Calculations on the removal of one surface atom as RhF(g) on clean Rh(111) surface after uptake of 8.0 F atoms/nm² (in-plane supercell area: 0.75 nm2) with RPBE//r2SCAN+rVV10 (remark: not checked against measurements; an upper bound; r2SCAN+rVV10's magnetism here may be an artefact) yield an energy required for removal at the least strongly held site found, any ligands being taken from the surface of 4.29 eV.
With RPBE//r2SCAN+rVV10, we obtain for the removal of one surface atom as AlBr3(g) on initially bare (0001) surface of α-Al2O3 after O → 2 Br exchange at 2.9 O sites per nm² (in-plane supercell area: 1.37 nm2) (remark: not checked against measurements; a rebuilt layer, which a real surface needn't reach; an upper bound) an energy required for removal at the least strongly held site found, any ligands being taken from the surface of 3.22 eV.
With RPBE//r2SCAN+rVV10, we obtain for the removal of one surface atom as Mo(g) on clean Mo(211) surface after uptake of 8.3 Br atoms/nm² (in-plane supercell area: 0.97 nm2) (remark: not checked against measurements; an upper bound) an energy required for removal at the least strongly held site found, any ligands being taken from the surface of 6.48 eV.
With RPBE//r2SCAN+rVV10, we obtain for the removal of one surface atom as PBr3(g) on initially bare InP(110), after adsorbing 8.2 Br per nm² (1.47 nm² cell) (remark: not checked against measurements; a rebuilt layer, which a real surface needn't reach; an upper bound) an energy required for removal at the least strongly held site found, any ligands being taken from the surface of 1.66 eV.
With rev-vdW-DF2//r2SCAN+rVV10, we obtain for the removal of one surface atom as GeCl2(g) on Si0.5Ge0.5(100)-(2×1) precovered with 1 ML Cl (one per dimer atom), after adsorptive uptake of 13.1 O/nm² (in-plane supercell area: 1.23 nm2) (remark: not checked against measurements; a rebuilt layer, which a real surface needn't reach; an upper bound; one random arrangement of the alloy) an energy required for removal at the least strongly held site found, any ligands being taken from the surface of 1.45 eV.
Calculations on the removal of one surface atom as SiI3(g) on I-covered Si(100) at 8.5 I atoms/nm², starting from the clean p(2×2) buckled-dimer surface (in-plane supercell area: 1.18 nm2) with r2SCAN+rVV10 (remark: not checked against measurements; a rebuilt layer, which a real surface needn't reach; an upper bound) yield an energy required for removal at the least strongly held site found, any ligands being taken from the surface of 1.50 eV.
With rev-vdW-DF2//r2SCAN+rVV10, we obtain for the removal of one surface atom as GaH3(g) on initially clean GaAs(110) after adsorption of 11.8 H atoms per nm² (in-plane supercell area: 1.35 nm2) (remark: not checked against measurements; a rebuilt layer, which a real surface needn't reach; an upper bound) an energy required for removal at the least strongly held site found, any ligands being taken from the surface of 2.27 eV.
With r2SCAN+rVV10, we obtain for the removal of one surface atom as ZrBr4(g) on initially clean ZrN(100) after adsorption of 7.2 Br atoms per nm² (in-plane supercell area: 0.84 nm2) (remark: not checked against measurements; an upper bound) an energy required for removal at the least strongly held site found, any ligands being taken from the surface of 5.03 eV.
Calculations on the removal of one surface atom as GeCl2(g) on H-terminated Ge(100)-(2×1), one H per dimer atom, after substituting Cl for 4.7 H per nm² (in-plane supercell area: 1.28 nm2) with r2SCAN+rVV10 (remark: not checked against measurements; an upper bound) yield an energy required for removal at the least strongly held site found, any ligands being taken from the surface of 3.81 eV.
With RPBE//r2SCAN+rVV10, we obtain for the removal of one surface atom as H2O(g) on TiO2-ended tetragonal SrTiO3(001) after HF adsorption at 5.0 per nm² on the bare surface (in-plane supercell area: 1.21 nm2) (remark: not checked against measurements; a rebuilt layer, which a real surface needn't reach; an upper bound) an energy required for removal at the least strongly held site found, any ligands being taken from the surface of 0.67 eV.
With rev-vdW-DF2//r2SCAN+rVV10, we obtain for the removal of one surface atom as GaF3(g) on (0001) surface of GaN with an F : top-Ga ratio of 3 : 4, loaded with 5.7 HF/nm² (in-plane supercell area: 1.05 nm2) (remark: not checked against measurements; a rebuilt layer, which a real surface needn't reach; an upper bound; the polar slab has an unscreened field) an energy required for removal at the least strongly held site found, any ligands being taken from the surface of 3.40 eV.